DFT results

WC predicts that CdAl2S2O2 in Imma (remark: doubtful: it includes the strain energy of another functional's geometry) has a mixing energy relative to CdAl2O4 and CdAl2S4 in the Fd-3m structure of 189.6 meV/atom.